Compound; Space group; Case; Theory; Result
WSe₂ (tungsten(IV) selenide); -; atomically thin sheet, bilayer, one layer rotated by 180°, Se at the hollow site; HSE06@PBE; calculated minimum direct band gap 2.259 eV
Sn₂TeSe; P4/mmm; -; PBEsol; cell volume per atom 30.1 Å³/atom